Calculated properties

DD-r2SCAN gives the carbon-carbon pair (C_Si–C_Si) in beta-trisilicon tetranitride (lowest-energy structure taken separately for each charge) (remark: not checked against measurements) a relaxation volume in charge state -2 with the Fermi level at the valence band maximum of -7.6 Å³, a relaxation volume (charge state -2, electron reservoir at the CBM) of -12.1 Å³, a formation energy shift per percent of tensile biaxial (001) strain, q = -2, at E_F = E_V of 374 meV/%, a rate of change of the formation energy with uniaxial-stress tensile strain along [100], q = -2, Fermi energy at the valence band edge, lowest value over orientations of 40 meV/% and a strain coefficient of the formation energy (tension positive) for uniaxial loading along [100] with free lateral relaxation, most positive over orientations, charge -2, Fermi level at E_V of 234 meV/%.
DD-r2SCAN gives Sc on Al's site next to a vacancy of Al in wurtzite AlN [P63mc] (in its lowest form at each charge) (remark: not checked against measurements) a relaxation volume in charge state -1 with the Fermi level at the valence band maximum of 10.3 Å³, a relaxation volume (charge state -1, electron reservoir at the CBM) of 3.2 Å³, a formation energy shift per percent of tensile biaxial (001) strain, q = -1, at E_F = E_V of -447 meV/%, a rate of change of the formation energy with uniaxial-stress tensile strain along [100], q = -1, Fermi energy at the valence band edge, lowest value over orientations of -159 meV/% and a strain coefficient of the formation energy (tension positive) for uniaxial loading along [100] with free lateral relaxation, most positive over orientations, charge -1, Fermi level at E_V of -159 meV/%.
r²SCAN predicts that the molybdenum-oxygen pair (Mo_In–O_i) in c-diindium trioxide (lowest-energy structure taken separately for each charge) (remark: not checked against measurements) has a relaxation volume in charge state +1 with the Fermi level at the valence band maximum of 2.1 Å³, a relaxation volume (charge state +1, electron reservoir at the CBM) of 7.5 Å³, a (dE_f/dε_∥)_min over orientations, (001) biaxial strain, tension positive, q = +1, E_F = E_VBM of -49 meV/%, a biaxial strain coefficient of the defect formation energy ((001) plane, tensile positive), highest value over all orientations, charge state +1, Fermi energy at the valence-band edge of -7 meV/%, a rate of change of the formation energy with uniaxial-stress tensile strain along [110], q = +1, Fermi energy at the valence band edge, lowest value over orientations of -43 meV/% and a strain coefficient of the formation energy (tension positive) for uniaxial loading along [110] with free lateral relaxation, most positive over orientations, charge +1, Fermi level at E_V of 39 meV/%.
r²SCAN predicts that S on O's site next to a vacancy of O in θ-Al2O3 [C2/m] (in the lowest form on its migration path) (remark: a rival form or path lies close; not checked against measurements) has a relaxation volume in charge state +2 with the Fermi level at the valence band maximum of 15.9 Å³ and a relaxation volume (charge state +2, electron reservoir at the CBM) of 30.3 Å³.